Calculated properties

Q: What does r²SCAN give for LaPtSbO<sub>6</sub> [P-31c]?
A: The energy relative to the P312 ordering is -0.105 meV atom⁻¹.